Simulation summary

According to DFT (PBEsol), GaN₂SZr₄ [P6̄m2, #187] (remark: without LO-TO splitting) has a top optical phonon of 534 cm-1.
At the PET-OMAD-S (machine-learned potential) level, Cu₂MgSi₂Sr [P3̄m1, #164] (remark: without LO-TO splitting) shows a top optical phonon of 303 cm-1.